According to rev-vdW-DF2, a bilayer of GaSe-type Ga2SeTe (Se-Ga-Ga-Te from the bottom) on SnSe2 sliding from AbC AbbA to AbC BccB stacking (stacking listed bottom to top, anions in uppercase, layers strained to a common in-plane lattice constant) (remark: not checked against measurements; rough, as the gap is nearly or fully closed; sensitive to the choice of valence shells) has an interlayer binding energy (in AbC AbbA stacking) of 17.16 meV/Å², a sliding barrier out of AbC AbbA stacking of 26.37 meV per unit cell, an areal sliding barrier from AbC AbbA stacking of 2.010 meV/Å^2, a sliding barrier out of AbC BccB stacking of 13.25 meV per unit cell and a peak interlayer shear stress (out of AbC AbbA stacking) of 414 MPa. At the r²SCAN+rVV10 level, a WS₂/α-In₂Se₃ heterostructure (monolayer on polar monolayer) (√7×√7 on 2×2 cells, rotated by 19°, the polar layer strained to fit, the polar layer's dipole towards WS2, which lies on its fourfold side) (remark: not checked against measurements) shows an interlayer binding energy per unit area of 14.02 meV/Å^2, an interlayer separation measured between the facing planes of atoms of 3.400 Å, an electric potential of the vacuum above relative to the vacuum below of 1.272 V and a number of electrons transferred per unit area from the polar layer to WS₂ of -0.19 ×10¹² cm⁻². At the rev-vdW-DF2 level, a bilayer of MoSiGeN4 (N-Si-N-Mo-N-Ge-N from the bottom) on WSi2N4 sliding from AbBcBbA BcCaCcB to AbBcBbA CaAbAaC stacking (stacking listed bottom to top, anions in uppercase, layers strained to a common in-plane lattice constant) (remark: not checked against measurements; this method probably binds layers somewhat too strongly) shows an interlayer binding energy (in AbBcBbA BcCaCcB stacking) of 23.20 meV/Å², a sliding barrier (out of AbBcBbA BcCaCcB stacking) of 12.35 meV per unit cell, a sliding barrier per area (out of AbBcBbA BcCaCcB stacking) of 1.661 meV/Å² and a sliding barrier (out of AbBcBbA CaAbAaC stacking) of 12.25 meV per unit cell. At the rev-vdW-DF2 level, a 5-layer stack of WS2 in AbA BcB CaC AcA BaB stacking (sites lettered from the bottom, anions in capitals) (remark: not checked against measurements; this method probably binds layers somewhat too strongly) shows an interlayer binding energy per van der Waals gap of 22.63 meV/Å^2. According to optB86b-vdW, a stack of α-In2Se3-type Ga2Se3 (fourfold side down), α-In2Se3-type Ga2Se3 (fourfold side down) and α-In2Se3-type Ga2Se3 (fourfold side up) (bottom to top) in AbBcA BaAcB AcBbA stacking (stacking written from the bottom layer up, anion sites capitalized) (remark: not checked against measurements; rough, as the gap is nearly or fully closed; sensitive to the choice of valence shells) has an interlayer binding energy per van der Waals gap of 20.43 meV/Å^2. At the optB86b-vdW level, AbbA BccB → AbbA CaaC sliding of GaSe-type Ga₂SeTe (Te-Ga-Ga-Se from the bottom) on GaSe-type Ga₂SeTe (Se-Ga-Ga-Te from the bottom) (stacking written from the bottom layer up, anion sites capitalized) (remark: not checked against measurements; sensitive to the choice of valence shells) shows an interlayer binding energy per unit area of 19.04 meV/Å^2, an energy barrier to lateral sliding of the layers of 17.86 meV per unit cell, a lateral sliding barrier divided by the in-plane cell area of 1.332 meV/Å^2 and an ideal interlayer shear strength of 296 MPa. At the optB86b-vdW level, a 6-layer stack of BN in Ab Bc Ab Ca Bc Ca stacking (sites lettered from the bottom, anions in capitals) (remark: not checked against measurements; this method probably binds layers somewhat too strongly) shows an interlayer binding energy per van der Waals gap of 25.66 meV/Å^2. At the optB86b-vdW level, antiparallel bilayer SnS₂ sliding from AbC AcB to AbC BaC stacking (stacking written from the bottom layer up, anion sites capitalized) (remark: not checked against measurements; this method probably binds layers somewhat too strongly) shows an interlayer binding energy per unit area of 19.86 meV/Å^2, an energy barrier to lateral sliding of the layers of 18.84 meV per unit cell and a lateral sliding barrier divided by the in-plane cell area of 1.616 meV/Å^2. According to rev-vdW-DF2, the ML GaS/ML Ga₂S₃ vdW heterostructure (Ga₂S₃ in the polar α-In₂Se₃ phase) (1×1 GaS on the tetrahedral side of a 1×1 polar layer strained to match, P toward GaS) (remark: not checked against measurements; this method probably binds layers somewhat too strongly) has an interlayer binding energy per unit area of 15.99 meV/Å^2. At the optB86b-vdW level, a stack of α-In2Se3-type In2S3 (fourfold side up), α-In2Se3-type In2S3 (fourfold side up) and α-In2Se3-type In2S3 (fourfold side down) (bottom to top) in AcBbA BaCcB CaAbC stacking (stacking written from the bottom layer up, anion sites capitalized) (remark: not checked against measurements; rough, as the gap is nearly or fully closed; this method probably binds layers somewhat too strongly) shows an interlayer binding energy per van der Waals gap of 19.30 meV/Å^2. According to optB86b-vdW, SnSSe(S-Sn-Se)/HfSe₂ on sliding AbC AbC → AbC BcA, SnSSe on top and its atoms listed from the bottom (stacking listed bottom to top, anions in uppercase, layers strained to a common in-plane lattice constant) (remark: not checked against measurements; sensitive to the choice of valence shells) has an interlayer binding energy (AbC AbC stacking) of 21.62 meV/Å^2, a barrier to interlayer sliding from the AbC AbC stacking order of 30.32 meV per unit cell, an interlayer sliding barrier per area (AbC AbC start) of 2.503 meV/Å^2, a sliding barrier starting from the AbC BcA stacking configuration of 7.18 meV per unit cell and a peak interlayer shear stress out of AbC AbC stacking of 490 MPa. According to DFT-LDA, the PtSSe/HfS₂ heterobilayer (PtSSe on top, ordered S-Pt-Se from the bottom) under interlayer sliding from AbC AcB to AbC BaC stacking (stacking listed bottom to top, anions in uppercase, layers strained to a common in-plane lattice constant) (remark: not checked against measurements; the LDA lacks long-range dispersion) has an E_bind in the AbC AcB configuration of 12.09 meV/Å^2. According to rev-vdW-DF2, a bilayer of GaSe-type GaInTe2 (Te-Ga-In-Te from the bottom) sliding from AbbA BaaB to AbbA CbbC stacking (stacking written from the bottom layer up, anion sites capitalized) (remark: not checked against measurements; sensitive to the choice of valence shells) has an interlayer binding energy (in AbbA CbbC stacking) of 15.97 meV/Å², a barrier to interlayer sliding starting from AbbA CbbC stacking of 26.42 meV per unit cell, a sliding barrier per area (out of AbbA CbbC stacking) of 1.726 meV/Å², an activation energy for interlayer sliding from AbbA BaaB stacking of 18.62 meV per unit cell and a peak interlayer shear stress (out of AbbA CbbC stacking) of 361 MPa. According to optB86b-vdW, InSe with N = 4 layers in AbbA BccB CaaC AbbA stacking (stacking written from the bottom layer up, anion sites capitalized) (remark: not checked against measurements; sensitive to the choice of valence shells) has an interlayer binding energy per van der Waals gap of 18.83 meV/Å^2. At the optB86b-vdW level, a parallel bilayer of GaSe-type GaTe sliding from AbbA BccB to AbbA CaaC stacking (sites lettered from the bottom, anions in capitals) (remark: not checked against measurements; sensitive to the choice of valence shells) shows an interlayer binding energy per unit area of 18.31 meV/Å^2, an energy barrier to lateral sliding of the layers of 20.43 meV per unit cell, a lateral sliding barrier divided by the in-plane cell area of 1.415 meV/Å^2 and an ideal interlayer shear strength of 302 MPa. According to rev-vdW-DF2, the ML SnS₂/ML Ga₂S₃ vdW heterostructure (Ga₂S₃ in the polar α-In₂Se₃ phase) (1×1 on 1×1 supercell, polar layer strained to match, polarization pointing away from SnS₂, which sits on the sixfold-coordinated side) (remark: not checked against measurements; this method probably binds layers somewhat too strongly) has an interlayer binding energy per unit area of 17.27 meV/Å^2. According to rev-vdW-DF2, a bilayer of GaSe-type Ga2SSe (Se-Ga-Ga-S from the bottom) on SnS2 sliding from AbC AbbA to AbC BccB stacking (stacking listed bottom to top, anions in uppercase, layers strained to a common in-plane lattice constant) (remark: not checked against measurements; sensitive to the choice of valence shells) has an interlayer binding energy (in AbC AbbA stacking) of 16.71 meV/Å², a sliding barrier out of AbC AbbA stacking of 17.19 meV per unit cell, an areal sliding barrier from AbC AbbA stacking of 1.462 meV/Å^2, a sliding barrier out of AbC BccB stacking of 14.51 meV per unit cell and a peak interlayer shear stress (out of AbC AbbA stacking) of 344 MPa. According to optB86b-vdW, 6-layer MoS₂ in AbA BcB CaC BcB AbA BcB stacking (stacking written from the bottom layer up, anion sites capitalized) (remark: not checked against measurements; this method probably binds layers somewhat too strongly) has an interlayer binding energy per van der Waals gap of 25.23 meV/Å^2. According to DFT-LDA, a bilayer of SnSSe (S-Sn-Se from the bottom) on SnSSe (Se-Sn-S from the bottom) sliding from AcB CaB to AcB AbC stacking (stacking written from the bottom layer up, anion sites capitalized) (remark: not checked against measurements; the LDA lacks long-range dispersion) has an interlayer binding energy per unit area of 11.70 meV/Å^2. According to rev-vdW-DF2, a parallel MgCl₂-on-PtS₂ heterobilayer sliding from the AbC AbC to the AbC BcA configuration (stacking listed bottom to top, anions in uppercase, layers strained to a common in-plane lattice constant) (remark: not checked against measurements; this method probably binds layers somewhat too strongly) has an interlayer binding energy (AbC AbC stacking) of 14.55 meV/Å^2, a barrier to interlayer sliding from the AbC AbC stacking order of 13.22 meV per unit cell, an interlayer sliding barrier per area (AbC AbC start) of 1.196 meV/Å^2 and a sliding barrier starting from the AbC BcA stacking configuration of 10.95 meV per unit cell. At the r²SCAN+rVV10 level, a bilayer of HfSSe (Se-Hf-S from the bottom) on GaSe sliding from AbbA BaC to AbbA CbA stacking (sites lettered from the bottom, anions in capitals, strained to a common lattice) (remark: not checked against measurements) shows an interlayer binding energy (in AbbA CbA stacking) of 16.18 meV/Å², an interlayer sliding barrier from the AbbA CbA stacking of 18.49 meV per unit cell, a sliding barrier per area (out of AbbA CbA stacking) of 1.544 meV/Å² and an Eb for sliding from AbbA BaC stacking of 8.99 meV per unit cell. At the DFT-LDA level, 4 layers of GaS stacked AbbA CaaC AbbA BccB (anion sites in capitals) (stacking written from the bottom layer up, anion sites capitalized) (remark: not checked against measurements; the LDA lacks long-range dispersion) shows an interlayer binding energy per van der Waals gap of 8.46 meV/Å^2. At the rev-vdW-DF2 level, a WSe₂ multilayer of 5 layers stacked AbA CaC AbA BaB AcA (stacking written from the bottom layer up, anion sites capitalized) (remark: not checked against measurements; sensitive to the choice of valence shells) shows an interlayer binding energy per van der Waals gap of 22.63 meV/Å^2. At the DFT-LDA level, 4 layers of GaSe stacked AbbA CaaC AbbA BccB (anion sites in capitals) (stacking written from the bottom layer up, anion sites capitalized) (remark: not checked against measurements; the LDA lacks long-range dispersion) shows an interlayer binding energy per van der Waals gap of 8.88 meV/Å^2.